First-principles data

Ba2ZrSnO6 (space group P4/mmm), neutral O-site vacancy (next to 1 Sn and 1 Zr), relative to the pure elements, supercell of 30 atoms
functional: r2SCAN
ΔEf: 4.82 eV